First-principles data

Q: What does r²SCAN+rVV10 give for monoclinic (P21/c) HfO2 with Ce on 12.5% of the cation sites (clamped to the polar phase's (001) plane at -2% biaxial strain, in its own lowest orientation, one quasi-random Hf28Ce4O64 cell) (remark: the monoclinic phase is strongly distorted)?
A: The mean atomic charge of Ce from Bader analysis is 2.41 e, the mean atomic charge of Hf from Bader analysis is 2.72 e and the mean atomic charge of O from Bader analysis is -1.34 e.

Task: estimate the r²SCAN+rVV10 result for polar orthorhombic (Pca21) Hf0.5Zr0.5O2 with Ce on 12.5% of the cation sites (clamped to the polar phase's (001) plane at +2% biaxial strain, in its own lowest orientation, one quasi-random Hf14Zr14Ce4O64 cell).
Answer: mean atomic charge of Ce from Bader analysis 2.42 e, mean atomic charge of Hf from Bader analysis 2.73 e, mean atomic charge of Zr from Bader analysis 2.69 e and mean atomic charge of O from Bader analysis -1.34 e